According to r2SCAN, CuInPd2 [I4/mmm] has an In 5p orbital occupancy per atom of 2.2 and an EF-referenced center of mass of the occupied In 5p partial DOS of -3.78 eV.
At the r2SCAN level, the Mössbauer hyperfine parameters of 189Os in perovskite NaO3Os shows an Os isomer shift relative to a ¹⁸⁹Ir source of 0.11 mm/s.
According to r2SCAN+rVV10 shifted to the HSE06 gap, KCdGeAs2 [P-1] has a refractive index n (λ → ∞) of 3.10, an electronic contribution to the dielectric constant of 9.58, a n at 589 nm of 3.90, a static electronic birefringence of 0.320, a refractive-index anisotropy at 589 nm of 0.829 and a photon energy hν at the 1 per micron onset of direct absorption of 1.61 eV.
At the r2SCAN level, Fe2Zr5 [C2/c] shows an elastic constant C44 of 28.8 GPa, an elastic constant C55 of 36.7 GPa, an elastic constant C66 of 27.2 GPa, an elastic constant C15 of 8.5 GPa, an elastic constant C25 of -2.0 GPa and an elastic constant C35 of 0.3 GPa.
At the r2SCAN level, B6Lu2Re [Pbam] shows a total DOS at the Fermi energy calculated with SOC of 0.17 per eV per atom.
At the r2SCAN level, Bi2Pd6Pt [C2/m] shows an elastic constant C44 of 35.1 GPa, an elastic constant C55 of 23.3 GPa, an elastic constant C66 of 39.1 GPa, an elastic constant C15 of 17.9 GPa, an elastic constant C25 of -2.0 GPa and an elastic constant C35 of -15.9 GPa.
According to r2SCAN, Mg5SbSc6 [Cmmm] has a calculated E_gap of 0.00 eV.
At the r2SCAN level, Ni4Pd3V [I4/mmm] shows an avg. spin mag. moment per V integration sphere of 0.65 μ_B.
At the r2SCAN level, Tl4CdF6 [R-3c] shows a dNN(Cd–F) of 2.24 angstrom and a dNN(Tl–F) of 2.73 angstrom.
At the HSE06 level, AgBr4Y [C2/m] shows a calculated direct band gap of 3.21 eV and a calculated electronic band gap Eg with SOC included of 3.20 eV.
At the r2SCAN+rVV10 level, LuSI [Pmmn] shows a calculated E_gap of 2.83 eV.
At the r2SCAN+rVV10 level, BrCeHI [P-3m1] shows a ΔEf of -1.58 eV atom⁻¹.
At the r2SCAN level, MgCu5Al2 [I41/amd] shows a Cu–Cu nearest-neighbor distance of 2.51 angstrom, a dNN(Cu–Al) of 2.54 angstrom and a dNN(Mg–Cu) of 2.62 angstrom.
At the r2SCAN level, Cd2O6TeTl2 [C2/m] shows a hole mass 2° off [10−1] of 0.40 m_e, an effective hole mass parallel to b of 1.3 m_e and a hole mass 11° off [101] of 3.3 m_e.
At the HSE06 level, AsBiO4 [Cmcm] shows a calculated E_gap of 4.77 eV.
According to r2SCAN, AuInOY4 [Cmcm] has an In 5p orbital occupancy per atom of 2.7, an EF-referenced center of mass of the occupied In 5p partial DOS of -1.50 eV, an O 2p orbital occupancy per atom of 4.9 and an EF-referenced center of mass of the occupied O 2p partial DOS of -5.91 eV.